{"compound": "BaZn", "space_group": "No. 221", "method": "DFT (PBEsol)", "theoretical VBM–CBM gap [eV]": 0.00}
{"compound": "minrecordite CaZnC₂O₆", "method": "PET-OMAD-S (machine-learned potential)", "incompressibility [GPa]": 97}